{"compound": "clean Mo(110) compared with amorphous SiO2 with an OH density of 4.1 nm⁻²", "system": "initial uptake of trimethylindium after the inhibitor (dimethylamino)trimethylsilane (100 Pa; a full layer wherever it stays), precursor at 10 Pa", "method": "transition-state theory on optB88-vdW//r2SCAN+rVV10 (no better than guessing on published processes)", "remark": "r2SCAN+rVV10 missed its lab check on sticking probabilities; first steps on ideal surfaces, not a film's selectivity; one patch of a glass that a learned potential made; the slab has a lower form; this approach missed its lab check on selectivity; uptake on Mo(110) is rough; uptake on SiO2 may be too high", "log10 of the Mo(110)/SiO2 uptake rate ratio at 150 °C": 5.1, "log10 of the Mo(110)/SiO2 uptake rate ratio at 250 °C": 4.4}